We ran r2SCAN + a Boltzmann size-effect model on MgCuSn (F-43m) ((110)-oriented single crystal, current direction [1-10], completely diffuse boundary scattering at the surfaces) (remark: not checked against measurements; its bulk resistivity comes from a calculation that missed its lab check) and found that its ρ_film (5 nm, 295 K) is 12.7 μΩ·cm, its ρ_film (10 nm, 295 K) is 9.63 μΩ·cm and its ρ_film (20 nm, 295 K) is 7.78 μΩ·cm.
When D022 Al3Ta (I4/mmm) (averaged over orientations, single crystal with fully diffuse surfaces, D022 structure) is calculated with r2SCAN+SOC + a Boltzmann size-effect model (remark: not checked against measurements; its bulk resistivity comes from a calculation that missed its lab check), the ρ_film (5 nm, 295 K) is 110 μΩ·cm, the ρ_film (10 nm, 295 K) is 76.1 μΩ·cm, the ρ_film (20 nm, 295 K) is 56.4 μΩ·cm and the ρ_film (50 nm, 295 K) is 42.8 μΩ·cm.
When Pt2CdZn (P4/mmm) ((110)-oriented single crystal, current direction [1-10], completely diffuse boundary scattering at the surfaces) is calculated with r2SCAN + a Boltzmann size-effect model (remark: not checked against measurements; its bulk resistivity comes from a calculation that missed its lab check), the ρ_film (5 nm, 295 K) is 10.9 μΩ·cm, the ρ_film (10 nm, 295 K) is 7.72 μΩ·cm and the ρ_film (20 nm, 295 K) is 5.88 μΩ·cm.
When Ni5Al3 (Cmmm) ((011)-oriented top face, current lying in the (011) plane and normal to [100], single-crystalline, specularity p = 0, a axis shorter than b) is calculated with r2SCAN + a Boltzmann size-effect model (remark: not checked against measurements; its bulk resistivity comes from a calculation that missed its lab check), the ρ_film (5 nm, 295 K) is 33.7 μΩ·cm, the ρ_film (10 nm, 295 K) is 25.7 μΩ·cm and the ρ_film (20 nm, 295 K) is 21.3 μΩ·cm.